Calculated properties

HfO8Zr3 (I-42m, no. 121), interstitial Hf (Hf(i)), in the growth that favours it most by r2SCAN with HSE06 band edges (remark: further charges may be stable) => formation energy with Fermi level in mid gap -0.52 eV
Ho3PrS6 (P21/m, no. 11), S-site vacancy (V(S)), site 2e at 0.48 0.25 0.11, in the growth that favours it most by r2SCAN with HSE06 band edges (remark: further charges may be stable) => formation energy with Fermi level in mid gap 0.07 eV